Simulation summary

cubic Na2O (Fd-3m), biaxial ε∥ = +2%, (111) plane / HSE / calculated smallest valence-to-conduction band gap at the same k-point: 2.343 eV / E_strained − E_unstrained: 2.097 meV per atom / average of the two in-plane principal stresses (tension taken as positive): 0.420 GPa
SrCaSn2O6 (P4/mmm) / LDA (VWN) / calculated smallest valence-to-conduction band gap at the same k-point: 1.486 eV
trigonal Ga3In5Se7S (P3m1), under 2 GPa pressure / HSE06+D3 / calculated smallest valence-to-conduction band gap at the same k-point: 1.302 eV
C3H6N8 (P-1), at 2 GPa / rVV10 (remark: doubtful: the cell isn't fully relaxed) / calculated smallest valence-to-conduction band gap at the same k-point: 3.765 eV
CsSrBi (P4/nmm), at 3 GPa / r²SCAN / calculated smallest valence-to-conduction band gap at the same k-point: 1.603 eV
monoclinic Ge2SeTe (Cm) / GW (G0W0 from r2SCAN) / calculated smallest valence-to-conduction band gap at the same k-point: 0.881 eV
body-centered cubic Ar / HSE06+D3 / calculated smallest valence-to-conduction band gap at the same k-point: 10.19 eV; vs observed: Ar (fcc, Fm-3m): band gap 14.15 eV
trigonal Sn3Hf2S2Se8 (P3m1), biaxial ε∥ = +4.5%, (0001) plane / r2SCAN0 / calculated smallest valence-to-conduction band gap at the same k-point: 2.337 eV
KH (Fm-3m) / HSE06@PBE / calculated smallest valence-to-conduction band gap at the same k-point: 4.501 eV
tetragonal B7NP6 (I-4m2) / HSE / calculated smallest valence-to-conduction band gap at the same k-point: 1.320 eV
monoclinic C22H18N4O6S2 (P2_1/c), +1% [100] uniaxial strain / DFT-LDA / calculated smallest valence-to-conduction band gap at the same k-point: 1.515 eV
trigonal Ti2Sn3SSe9 (P3m1), constrained to the Sn3Zr2SSe9 lattice / DFT-LDA (remark: doubtful: the gap is so narrow that the bands may be crossed or inverted) / calculated smallest valence-to-conduction band gap at the same k-point: 0.275 eV